Calculated properties

T-phase (P42/nmc) ZrO2 (101) film with 3 layers of metal ions and vacuum on both sides, indexed on a 3.6 × 3.6 × 5.2 Å cell, with 4 H2O taken up on each face per 45 Å² cell by one-shot HSE06 on r2SCAN+rVV10 orbitals and geometries (remark: not checked against measurements) => energy measured from the monoclinic (P21/c) bulk and a reservoir of free H2O at 0 K 9.1 meV per cation, parent-crystal ΔE vs. bulk monoclinic (P21/c) 96.6 meV per cation
I-elimination step SiI3N(C(CH3)(NCH3))(CH3)(ad) → SiI2N(C(CH3)(NCH3))(CH3)(ad) + I(ad) on the Ni termination of δ-Ni2Si(100) (axis convention b < a < c) by harmonic transition-state theory on optB88-vdW//rev-vdW-DF2 (remark: the same calculation in rev-vdW-DF2 missed its lab check on barriers; a lower, chelated state may have been missed) => log10 of the forward rate coefficient in s⁻¹ at 200 °C 10.7, log10 of the forward rate coefficient in s⁻¹ at 300 °C 11.1, log10 of the forward rate coefficient in s⁻¹ at 400 °C 11.3